A Si atom (bonded to 4 O, and to O of the surface) of intact adsorbed Si(OEt)4 on a-InGaZnO4 (6.9 OH/nm²) (coverage 0.86 per nm²) was studied in r²SCAN ΔSCF on r²SCAN+rVV10 geometries (remark: its lab check passed, but had no case like this; one small patch, and a learned potential made the glass; the surface is metastable, as it has a lower form; partly dissociated, with a bond stretched by over 18%; a bond of the surface opens), where its Si 2p3/2 XPS peak position on a binding-energy scale zeroed at the adsorbate-free surface's vacuum level and calibrated with one measured line equals 106.86 eV.